DFT results

crystal; case; theory; remark; energy of the saddle point relative to the starting site (without zero-point energy) [eV]
F out-diffusion at the Cu(111) surface; 5.9 F/nm² adlayer (3/cell), weakest-bound atom, 2.15–4.3 Å deep → subsurface ≤ 2.15 Å deep, most stable site of each range, rest on the surface; BEEF-vdW on rescaled rev-vdW-DF2 geometries; "not checked against measurements; a host atom moved far off its site; metastable, as a structure with a displaced host atom lies lower; a lower minimum on the inner side makes the barrier from there higher; the saddle leads to a state with a displaced host atom; not the effective barrier, as the route passes a lower minimum that would trap the atom"; 0.00
N in-diffusion at Si-terminated tetragonal WSi2(112); θ_N = 4.8 nm⁻² (4 atoms/cell), least-bound atom, IS: lowest subsurface minimum at depth ≤ 2.15 Å, FS: lowest minimum at depth 2.15–4.3 Å, rest of the adlayer still adsorbed; r²SCAN+rVV10 on rescaled rev-vdW-DF2 geometries; "not checked against measurements; not the effective barrier, as the route passes a lower minimum that would trap the atom"; 2.18